{"formula": "amorphous ternary oxide containing indium and zinc in a mole ratio of 5 to 1", "case": "In atom (bonded to 6 O; 3.82 Å from the defect) at an O vacancy (charge 0; the missing O was bonded to 1 In and 2 Zn; nearest metals Zn at 1.6 Å, Zn at 1.6 Å, In at 1.8 Å, In at 3.1 Å and In at 3.6 Å)", "xc": "r2SCAN", "remark": "not checked against measurements; a learned potential made the glass; with the core hole its sign may differ", "In 1s binding energy shift without final-state effects, relative to the In average in the defect-free film [eV]": 0.02, "In 1s binding energy shift without final-state effects, relative to the same atom in the absence of the defect [eV]": -0.07}
{"formula": "amorphous In-Ga-Zn oxide (In:Ga:Zn = 1:2:1)", "case": "In atom (bonded to 6 O; 3.18 Å from the defect) at an O vacancy with one H 3.9 Å away (charge -1; as H on metal; the missing O was bonded to 1 In, 2 Ga and 1 Zn; the metals nearest to the vacant site are Ga at 1.8 Å, In at 2.0 Å, In at 2.2 Å, Zn at 2.5 Å and In at 3.2 Å)", "xc": "r2SCAN", "remark": "not checked against measurements; a learned potential made the glass; the structure isn't a minimum in HSE06; metals trap two of the electrons, and in HSE06 such forms are almost never as stable as charge +1; without the cell's charged background, about 0.2 eV higher per unit of positive charge; with the core hole its sign may differ", "In 1s binding energy shift without final-state effects, relative to the In average in the defect-free film [eV]": 0.07, "In 1s binding energy shift without final-state effects, relative to the same atom in the absence of the defect [eV]": 0.13}
{"formula": "amorphous ternary oxide containing indium and zinc in a mole ratio of 2 to 1", "case": "In atom (bonded to 6 O; 3.37 Å from the defect) at interstitial H (charge -1; as H on metal; nearest metals In at 1.8 Å, In at 2.0 Å, Zn at 2.9 Å, Zn at 3.1 Å and In at 3.4 Å)", "xc": "r2SCAN", "remark": "not checked against measurements; a learned potential made the glass; usually not the lowest form at this charge; without the cell's charged background, about 0.2 eV higher per unit of positive charge; with the core hole its sign may differ", "In 1s binding energy shift without final-state effects, relative to the In average in the defect-free film [eV]": 0.15, "In 1s binding energy shift without final-state effects, relative to the same atom in the absence of the defect [eV]": 0.06}
{"formula": "amorphous ternary oxide containing indium and gallium in a mole ratio of 1 to 2", "case": "In atom (bonded to 5 O; 3.76 Å from the defect) at an O vacancy (charge +2; the missing O was bonded to 2 In and 1 Ga; nearest metals In at 2.2 Å, In at 2.3 Å, Ga at 2.8 Å, Ga at 3.3 Å and Ga at 3.5 Å)", "xc": "r2SCAN", "remark": "not checked against measurements; a learned potential made the glass; includes a lasting rearrangement of the glass; without the cell's charged background, about 0.2 eV higher per unit of positive charge; with the core hole its sign may differ", "In 1s binding energy shift without final-state effects, relative to the In average in the defect-free film [eV]": 0.51, "In 1s binding energy shift without final-state effects, relative to the same atom in the absence of the defect [eV]": 0.12}
{"formula": "amorphous In-Ga-Zn oxide (In:Ga:Zn = 2:1:2)", "case": "In atom (bonded to 5 O; 3.38 Å from the defect) at an O vacancy (charge +2; the missing O was bonded to 3 In; nearest metals In at 2.3 Å, In at 2.4 Å, In at 2.5 Å, Zn at 3.2 Å and In at 3.4 Å)", "xc": "r2SCAN", "remark": "not checked against measurements; a learned potential made the glass; includes a lasting rearrangement of the glass; without the cell's charged background, about 0.2 eV higher per unit of positive charge; with the core hole its sign may differ", "In 1s binding energy shift without final-state effects, relative to the In average in the defect-free film [eV]": -0.17, "In 1s binding energy shift without final-state effects, relative to the same atom in the absence of the defect [eV]": 0.07}
{"formula": "amorphous InGaZnO_x (In/Ga/Zn molar ratio 4/1/1)", "case": "In atom (bonded to 5 O and 1 H; to 6 O without the defect; 2.03 Å from the defect) at an O vacancy holding two H (charge +2; as one H on metal and a hydroxyl; the missing O was bonded to 4 In; nearest metals In at 2.1 Å, In at 2.3 Å, In at 2.5 Å, In at 2.6 Å and Ga at 3.3 Å)", "xc": "r2SCAN", "remark": "not checked against measurements; a learned potential made the glass; without the cell's charged background, about 0.2 eV higher per unit of positive charge; with the core hole its sign may differ", "In 1s binding energy shift without final-state effects, relative to the In average in the defect-free film [eV]": 0.58, "In 1s binding energy shift without final-state effects, relative to the same atom in the absence of the defect [eV]": 0.38}
{"formula": "amorphous ternary oxide containing indium and gallium in a mole ratio of 2 to 1", "case": "In atom (bonded to 7 O; 3.64 Å from the defect) at an O vacancy with one H 2.8 Å away (charge -1; as H on metal; the missing O was bonded to 2 In and 2 Ga; the metals nearest to the vacant site are In at 1.8 Å, Ga at 1.9 Å, In at 2.2 Å, Ga at 2.5 Å and Ga at 3.6 Å)", "xc": "r2SCAN", "remark": "not checked against measurements; a learned potential made the glass; metals trap two of the electrons, and in HSE06 such forms are almost never as stable as charge +1; includes a lasting rearrangement of the glass; without the cell's charged background, about 0.2 eV higher per unit of positive charge; with the core hole its sign may differ", "In 1s binding energy shift without final-state effects, relative to the In average in the defect-free film [eV]": 0.40, "In 1s binding energy shift without final-state effects, relative to the same atom in the absence of the defect [eV]": 0.12}
{"formula": "amorphous InGaZnO_x (In/Ga/Zn molar ratio 2/3/1)", "case": "In atom (bonded to 6 O; 3.92 Å from the defect) at an O vacancy holding one H (charge +1; as H on metal; the missing O was bonded to 3 In and 1 Ga; nearest metals In at 2.3 Å, In at 2.4 Å, Ga at 2.4 Å, In at 2.5 Å and Ga at 2.8 Å)", "xc": "r2SCAN", "remark": "not checked against measurements; a learned potential made the glass; without the cell's charged background, about 0.2 eV higher per unit of positive charge; with the core hole its sign may differ", "In 1s binding energy shift without final-state effects, relative to the In average in the defect-free film [eV]": -0.07, "In 1s binding energy shift without final-state effects, relative to the same atom in the absence of the defect [eV]": -0.11}
{"formula": "amorphous InGaZnO_x (In/Ga/Zn molar ratio 3/2/1)", "case": "In atom (bonded to 6 O; 2.57 Å from the defect) at interstitial H (charge +1; as a hydroxyl; nearest metals Zn at 2.4 Å, In at 2.6 Å, Zn at 2.8 Å, Ga at 3.2 Å and Ga at 3.4 Å)", "xc": "r2SCAN", "remark": "not checked against measurements; a learned potential made the glass; without the cell's charged background, about 0.2 eV higher per unit of positive charge; with the core hole its sign may differ", "In 1s binding energy shift without final-state effects, relative to the In average in the defect-free film [eV]": 0.03, "In 1s binding energy shift without final-state effects, relative to the same atom in the absence of the defect [eV]": 0.06}
{"formula": "amorphous In-Ga-Zn oxide (In:Ga:Zn = 3:1:1)", "case": "In atom (bonded to 6 O; to 5 O without the defect; 2.61 Å from the defect) at interstitial H (charge +1; as a hydroxyl; nearest metals Ga at 2.4 Å, In at 2.6 Å, Ga at 2.6 Å, In at 2.9 Å and In at 2.9 Å)", "xc": "r2SCAN", "remark": "not checked against measurements; a learned potential made the glass; without the cell's charged background, about 0.2 eV higher per unit of positive charge; with the core hole its sign may differ", "In 1s binding energy shift without final-state effects, relative to the In average in the defect-free film [eV]": -0.01, "In 1s binding energy shift without final-state effects, relative to the same atom in the absence of the defect [eV]": 0.25}
{"formula": "amorphous In-Ga-Zn oxide (In:Ga:Zn = 1:1:2)", "case": "In atom (bonded to 5 O; to 6 O without the defect; 4.00 Å from the defect) at an O vacancy (charge +2; the missing O was bonded to 1 Ga and 2 Zn; nearest metals Zn at 2.4 Å, Zn at 2.5 Å, Ga at 3.0 Å, Zn at 3.1 Å and Ga at 3.3 Å)", "xc": "r2SCAN", "remark": "not checked against measurements; a learned potential made the glass; without the cell's charged background, about 0.2 eV higher per unit of positive charge; with the core hole its sign may differ", "In 1s binding energy shift without final-state effects, relative to the In average in the defect-free film [eV]": -0.25, "In 1s binding energy shift without final-state effects, relative to the same atom in the absence of the defect [eV]": -0.06}
{"formula": "amorphous ternary oxide containing indium and gallium in a mole ratio of 1 to 5", "case": "In atom (neighbours O at 2.11, 2.14, 2.16, 2.24, 2.34 and 2.36 Å; nearest metal Ga at 3.14 Å; 3.28 Å from the defect) at interstitial H (charge +1; as a hydroxyl; nearest metals Ga at 2.3 Å, Ga at 2.5 Å, In at 2.8 Å, Ga at 2.8 Å and In at 3.3 Å)", "xc": "r2SCAN", "remark": "not checked against measurements; a learned potential made the glass; includes a lasting rearrangement of the glass; without the cell's charged background, about 0.2 eV higher per unit of positive charge; with the core hole its sign may differ", "In 1s binding energy shift without final-state effects, relative to the In average in the defect-free film [eV]": 0.23, "In 1s binding energy shift without final-state effects, relative to the same atom in the absence of the defect [eV]": 0.33}
{"formula": "amorphous ternary oxide containing indium and zinc in a mole ratio of 1 to 2", "case": "In atom (with a share of the trapped electrons; neighbours O at 2.13, 2.15, 2.31 and 2.49 Å; nearest metal Zn at 2.71 Å; 1.71 Å from the defect) at an O vacancy with one H 3.9 Å away (charge -1; as H on metal; the missing O was bonded to 1 In and 3 Zn; the metals nearest to the vacant site are In at 1.7 Å, Zn at 1.8 Å, In at 2.4 Å, In at 2.5 Å and Zn at 3.2 Å)", "xc": "r2SCAN", "remark": "not checked against measurements; a learned potential made the glass; it may ionize in a larger cell; metals trap two of the electrons, and in HSE06 such forms are almost never as stable as charge +1; includes a lasting rearrangement of the glass; without the cell's charged background, about 0.2 eV higher per unit of positive charge; with the core hole its sign may differ", "In 1s binding energy shift without final-state effects, relative to the In average in the defect-free film [eV]": 0.47, "In 1s binding energy shift without final-state effects, relative to the same atom in the absence of the defect [eV]": 0.45}
{"formula": "amorphous In-Zn oxide (In:Zn = 1:3)", "case": "In atom (bonded to 5 O; 3.68 Å from the defect) at an O vacancy holding one H (charge +1; as H on metal; the missing O was bonded to 4 Zn; nearest metals Zn at 1.9 Å, Zn at 2.0 Å, Zn at 2.1 Å, Zn at 2.7 Å and Zn at 3.4 Å)", "xc": "r2SCAN", "remark": "not checked against measurements; a learned potential made the glass; without the cell's charged background, about 0.2 eV higher per unit of positive charge; with the core hole its sign may differ", "In 1s binding energy shift without final-state effects, relative to the In average in the defect-free film [eV]": 0.10, "In 1s binding energy shift without final-state effects, relative to the same atom in the absence of the defect [eV]": -0.01}
{"formula": "amorphous InGaZnO4", "case": "In atom (bonded to 5 O; to 6 O without the defect; 2.53 Å from the defect) at an O vacancy holding one H (charge -1; as H on metal; the missing O was bonded to 3 In and 1 Zn; nearest metals In at 1.7 Å, Zn at 1.7 Å, In at 2.1 Å, In at 2.5 Å and Ga at 3.6 Å)", "xc": "r2SCAN", "remark": "not checked against measurements; a learned potential made the glass; it may ionize in a larger cell; metals trap two of the electrons, and in HSE06 such forms are almost never as stable as charge +1; without the cell's charged background, about 0.2 eV higher per unit of positive charge; with the core hole its sign may differ", "In 1s binding energy shift without final-state effects, relative to the In average in the defect-free film [eV]": 0.10, "In 1s binding energy shift without final-state effects, relative to the same atom in the absence of the defect [eV]": 0.23}
{"formula": "amorphous InGaZnO_x (In/Ga/Zn molar ratio 1/3/2)", "case": "In atom (bonded to 6 O; 3.84 Å from the defect) at interstitial H (charge -1; as a hydroxyl; nearest metals Zn at 2.4 Å, Zn at 2.4 Å, Zn at 2.4 Å, Ga at 2.6 Å and In at 2.7 Å)", "xc": "r2SCAN", "remark": "not checked against measurements; a learned potential made the glass; metals trap two of the electrons, and in HSE06 such forms are almost never as stable as charge +1; includes a lasting rearrangement of the glass; without the cell's charged background, about 0.2 eV higher per unit of positive charge; with the core hole its sign may differ", "In 1s binding energy shift without final-state effects, relative to the In average in the defect-free film [eV]": 0.09, "In 1s binding energy shift without final-state effects, relative to the same atom in the absence of the defect [eV]": -0.18}